Calculated properties

We ran DFT-PBEsol on triangular 15-atom Ir islands on the (111) surface of Ir [Fm-3m] (unreconstructed, one layer high on the crystal's own sites, 6×6 cell, one bounded by A steps (square microfacets) and one by B steps (triangular microfacets)) (remark: not checked against measurements; includes the corners and the periodic images) and found that its energy difference between A-step and B-step islands (EA − E_B) is 1030 meV and its energy difference between A-step and B-step islands (EA − E_B) per atomic spacing of perimeter is 62.7 meV.